tetragonal (P42/nmc) ZrO2 with Y on 6.25% of the cation sites and compensating vacancies on 1.56% of the O sites, clamped to the polar phase's (001) plane at -2% biaxial strain, in its own lowest orientation, one quasi-random Zr30Y2O63 cell by r²SCAN+rVV10 → effective coordination number of Y 7.8, average bond distance of Y to its bonded neighbors 2.302 Å, effective coordination number of Zr 6.9, average bond distance of Zr to its bonded neighbors 2.150 Å, effective coordination number of O 3.5, average bond distance of O to its bonded neighbors 2.159 Å
Hf0.5Zr0.5O2 + 12.5 at.% Y (cation basis), orthorhombic Pbca, antipolar, with 3.12% of O sites empty to balance the dopant charge, zero pressure, one Hf14Zr14Y4O62 SQS by r²SCAN+rVV10 → effective coordination number of Y 6.7, average bond distance of Y to its bonded neighbors 2.283 Å, effective coordination number of Hf 6.6, average bond distance of Hf to its bonded neighbors 2.125 Å, effective coordination number of Zr 6.6, average bond distance of Zr to its bonded neighbors 2.143 Å
ZrO2 (polar orthorhombic Pca2₁) doped with Y on 12.5% of the cation sublattice and charge-balanced by vacancies on 3.12% of O sites, zero pressure, one Zr28Y4O62 SQS by r²SCAN+rVV10 (remark: a more distorted form of the stress-free polar phase is lower) → effective coordination number of Y 6.8, average bond distance of Y to its bonded neighbors 2.296 Å, effective coordination number of Zr 6.5, average bond distance of Zr to its bonded neighbors 2.137 Å, effective coordination number of O 3.3, average bond distance of O to its bonded neighbors 2.149 Å
monoclinic (P21/c) ZrO2 with Y on 12.5% of the cation sites and F on 6.25% of the anion sites, stress-free, one quasi-random Zr28Y4O60F4 cell by r²SCAN+rVV10 → effective coordination number of Y 6.8, average bond distance of Y to its bonded neighbors 2.255 Å, effective coordination number of Zr 6.7, average bond distance of Zr to its bonded neighbors 2.143 Å, effective coordination number of O 3.4, average bond distance of O to its bonded neighbors 2.151 Å
monoclinic (P21/c) Hf0.5Zr0.5O2 with Y on 12.5% of the cation sites, Ce on 6.25% of the cation sites and compensating vacancies on 3.12% of the O sites, stress-free, one quasi-random Hf13Zr13Y4Ce2O62 cell by r²SCAN+rVV10 (remark: the monoclinic phase is strongly distorted) → effective coordination number of Y 6.8, average bond distance of Y to its bonded neighbors 2.287 Å, effective coordination number of Hf 6.3, average bond distance of Hf to its bonded neighbors 2.114 Å, effective coordination number of Zr 6.5, average bond distance of Zr to its bonded neighbors 2.138 Å
P42/nmc-phase Hf0.5Zr0.5O2 with 6.25% Y and 6.25% Ga cation substitution, compensated by vacancies on 3.12% of the O sites, zero pressure, one Hf14Zr14Y2Ga2O62 SQS by r²SCAN+rVV10 (remark: the tetragonal cell is distorted, and is tetragonal only on average) → effective coordination number of Y 7.8, average bond distance of Y to its bonded neighbors 2.318 Å, effective coordination number of Hf 6.7, average bond distance of Hf to its bonded neighbors 2.131 Å, effective coordination number of Zr 6.4, average bond distance of Zr to its bonded neighbors 2.141 Å
P21/c monoclinic phase of Hf0.5Zr0.5O2 with Y dopants at 6.25% of cation sites and charge-neutralizing O vacancies at 1.56% of sites, coherent with the (001) plane of the polar phase at +3% biaxial strain, in its own most stable orientation, one SQS supercell (Hf15Zr15Y2O63) by r²SCAN+rVV10 → effective coordination number of Y 6.7, average bond distance of Y to its bonded neighbors 2.275 Å, effective coordination number of Hf 6.5, average bond distance of Hf to its bonded neighbors 2.128 Å, effective coordination number of Zr 6.5, average bond distance of Zr to its bonded neighbors 2.142 Å
polar o-ZrO2 co-doped on the cation sublattice with Y (6.25%) and Ta (6.25%), coherent with the (001) plane of the polar phase at -2% biaxial strain, in its own most stable orientation, one SQS supercell (Zr28Y2Ta2O64) by r²SCAN+rVV10 → effective coordination number of Y 6.8, average bond distance of Y to its bonded neighbors 2.260 Å, effective coordination number of Zr 6.7, average bond distance of Zr to its bonded neighbors 2.145 Å, effective coordination number of Ta 6.5, average bond distance of Ta to its bonded neighbors 2.044 Å